crystal & space group & functional & magnetization M [μ_B/atom] \\
\hline
Ba$_3$In$_2$Mg$_2$ & Pbcm & r2SCAN & 0.00 \\
LiO$_5$PbPu & C2/c & r²SCAN+U & 0.00 \\
Au$_4$Ba$_5$Sr$_2$ & C2/m & r2SCAN & 0.03 \\
CuF$_8$Na$_2$Rh & P-1 & r2SCAN & 0.00 \\
CoLa$_2$Ni & P2$_1$/m & r2SCAN & 0.00 \\
CrS$_2$Sn & P2$_1$/m & r²SCAN+rVV10 & 0.00 \\
IMg$_2$Na$_2$O$_6$ & C2/m & r2SCAN & 0.09 \\
BFe$_3$ & Cmcm & r2SCAN & 1.81 \\
beta-Cu$_2$O$_7$P$_2$ & - & r²SCAN+U & 0.00 \\
CsK$_5$O$_9$Ru$_2$ & Pnma & r2SCAN & 0.00 \\
Na2Cr2US6 & C2/m & r2SCAN & 0.73 \\
Ba$_3$O$_6$Os & P-1 & r2SCAN & 0.00 \\
Ce$_3$PaRb$_3$Te$_8$ & R-3m & r²SCAN+rVV10 & 0.27 \\
AlNi$_2$Pt$_5$Y$_2$ & P4/mbm & r2SCAN & 0.06 \\
Mn$_3$MoSc$_2$ & C2/m & r2SCAN & 0.00 \\
Mg2Co3Ga & R-3m & r2SCAN & 0.71 \\